{"formula": "cubic PtZnAs", "sg": "#216", "xc": "N12", "remark": "without LO-TO splitting", "highest Γ-point phonon frequency [cm⁻¹]": 167}
{"formula": "tetragonal AlIn2Sc", "sg": "#123", "case": "in the unit cell of YIn2Al", "xc": "optB88-vdW", "remark": "without LO-TO splitting", "highest Γ-point phonon frequency [cm⁻¹]": 170}